Simulation summary

a mean-field microkinetic model on optB88-vdW//rev-vdW-DF2 (worse than guessing on published processes) gives thermal atomic layer deposition of molybdenum on Mo(110) with molybdenum acetylacetonate (Mo(acac)3) followed by NH₃ and then H₂ (doses: 10 Pa for 2 s then 100 Pa for 10 s then 100 Pa for 10 s, with 5 s purges, acac: acetylacetonate) (remark: this model missed its lab check; the precursor already loosens a ligand as it lands; the model has no sink for the precursor's carbon, so any that stays limits growth; no growth of Mo, with solid Mo2N favoured; that may be false, as this functional puts deposition too far uphill; not yet steady) a net Mo loading per cycle at T = 400 °C of 0.0082 atoms/nm². a mean-field microkinetic model on RPBE//rev-vdW-DF2 (worse than guessing on published processes) gives thermal atomic layer deposition of MoSi₂ on Si-terminated tetragonal MoSi₂(112) using Mo((CH₃)₃CN)2(N(CH₃)₂)2 followed by SiH₃CH₃ (doses: 10 Pa for 2 s then 100 Pa for 10 s, with 5 s purges) (remark: this model missed its lab check; growth from the precursor alone may be false; the model has no sink for the precursor's carbon, so any that stays limits growth; saturation is unsure, as dense layers rebuild the surface; no growth of MoSi2; that may be false, as this functional puts deposition too far uphill) a net Mo loading per cycle at T = 100 °C of 0.00 atoms/nm², a net Si loading per cycle at T = 100 °C of 0.00 atoms/nm², a net Mo loading per cycle at T = 200 °C of 0.00 atoms/nm², a net Si loading per cycle at T = 200 °C of 0.00 atoms/nm², a net Mo loading per cycle at T = 400 °C of 0.00 atoms/nm² and a net Si loading per cycle at T = 400 °C of 0.00 atoms/nm².